Computed values

otherwise H-covered Si(110), reaction Si2H6(g) → SiH3* + SiH3* (dissociative adsorption) at two bonded surface atoms (bare Ge and bare Ge), 1.25 nm² cell; transition-state theory on rev-vdW-DF2//r2SCAN+rVV10 (remark: r2SCAN+rVV10 missed its lab check on barriers); log10 of the surface reaction rate constant in s⁻¹, starting from the adsorbed state, at 800 °C 7.8; log10 of the surface reaction rate constant in s⁻¹, starting from the adsorbed state, at 1000 °C 8.4
AlN(10-10) with adsorbed NH2 (one per top Al) and H (one per top N), reaction N-H* + Hf(NEtMe)4 → N-Hf(NEtMe)3* + HNEtMe (first ligand exchange), 0.93 nm² supercell; transition-state theory on ωB97M-V//r2SCAN+rVV10 (remark: r2SCAN+rVV10 missed its lab check on barriers; crowded by its periodic images); log10 of the surface reaction rate constant in s⁻¹, starting from the adsorbed state, at 100 °C 2.8; log10 of the surface reaction rate constant in s⁻¹, starting from the adsorbed state, at 200 °C 4.9; log10 of the surface reaction rate constant in s⁻¹, starting from the adsorbed state, at 300 °C 6.3; log10 of the surface reaction rate constant in s⁻¹, starting from the adsorbed state, at 400 °C 7.3
bare GaN(10-10) surface, reaction HfCl4 → HfCl3* + Cl* (dissociative adsorption), 0.99 nm² supercell; transition-state theory on rev-vdW-DF2//r2SCAN+rVV10 (remark: r2SCAN+rVV10 missed its lab check on barriers); log10 of the surface reaction rate constant in s⁻¹, starting from the adsorbed state, at 100 °C 9.2; log10 of the surface reaction rate constant in s⁻¹, starting from the adsorbed state, at 200 °C 10.0; log10 of the surface reaction rate constant in s⁻¹, starting from the adsorbed state, at 300 °C 10.6; log10 of the surface reaction rate constant in s⁻¹, starting from the adsorbed state, at 400 °C 10.9
bare GaAs(110), reaction MoO2Cl2 → MoO2Cl* + Cl* (dissociative adsorption), 1.35 nm² cell; transition-state theory on HSE06-D3(BJ)//r2SCAN+rVV10 (remark: r2SCAN+rVV10 missed its lab check on barriers); log10 of the surface reaction rate constant in s⁻¹, starting from the adsorbed state, at 100 °C 9.2; log10 of the surface reaction rate constant in s⁻¹, starting from the adsorbed state, at 200 °C 9.9; log10 of the surface reaction rate constant in s⁻¹, starting from the adsorbed state, at 300 °C 10.3; log10 of the surface reaction rate constant in s⁻¹, starting from the adsorbed state, at 400 °C 10.6
(2×1)-reconstructed Si(100) carrying one H on every dimer atom, etch step (*Si)2(*SiH)GeF + HF(g) + H2O(g) → (*Si)2GeF2 + *SiH2 + H2O(g) (HF breaking the Ge-Si dimer bond, with H2O as the proton's relay; Ge in place of the reacting Si atom), 1.18 nm² supercell; transition-state theory on HSE06-D3(BJ)//r2SCAN+rVV10 (remark: r2SCAN+rVV10 missed its lab check on barriers); log10 of the surface reaction rate constant in s⁻¹ at 25 °C, from the adsorbed state -13.9; log10 of the surface reaction rate constant in s⁻¹ at 250 °C, from the adsorbed state -2.9; log10 of the surface reaction rate constant in s⁻¹ at 600 °C, from the adsorbed state 2.8
clean α-Al2O3(0001) surface, etch step *OH + *OH → *O + H2O(g) (H2O forming from OH and a neighbouring OH; once the site has reacted with 2 HBr), cell area 1.37 nm²; transition-state theory on r2SCAN+rVV10 (remark: not checked against measurements; the initial surface may have a lower form; the products lie above the transition state); base-10 logarithm of the rate constant k (s⁻¹) for crossing the activation barrier at 25 °C -12.3; base-10 logarithm of the rate constant k (s⁻¹) for crossing the activation barrier at 250 °C -1.1; base-10 logarithm of the rate constant k (s⁻¹) for crossing the activation barrier at 600 °C 4.8
Ir(111) surface, no adsorbates or surface termination groups, reaction SiH2Cl* → SiH2* + Cl* (further dissociation; following SiH2Cl2 → SiH2Cl* + Cl*; the grafted Si is bonded to two Ir of the surface), 1.02 nm² supercell; transition-state theory on rev-vdW-DF2//r2SCAN+rVV10 (remark: not checked against measurements; a ligand had already left the adsorbed group, unlike in the equation; the starting fragment isn't quite the equation's); log₁₀ of the first-order rate constant for barrier crossing at 100 °C, in s⁻¹ 10.1; log₁₀ of the first-order rate constant for barrier crossing at 200 °C, in s⁻¹ 10.6; log₁₀ of the first-order rate constant for barrier crossing at 300 °C, in s⁻¹ 10.9; log₁₀ of the first-order rate constant for barrier crossing at 400 °C, in s⁻¹ 11.2
clean Si(001)-(2×1) with a top layer of Ge, reaction Al (adatom) + Ge (top layer) → Al (top layer) + Ge (adatom) (an adatom's exchange into the top layer), 2.36 nm² supercell; transition-state theory on RPBE//r2SCAN+rVV10 (remark: not checked against measurements); log₁₀ of the first-order rate constant for barrier crossing at 400 °C, in s⁻¹ 9.1; log₁₀ of the first-order rate constant for barrier crossing at 600 °C, in s⁻¹ 10.0; log₁₀ of the first-order rate constant for barrier crossing at 800 °C, in s⁻¹ 10.5; log₁₀ of the first-order rate constant for barrier crossing at 1000 °C, in s⁻¹ 10.9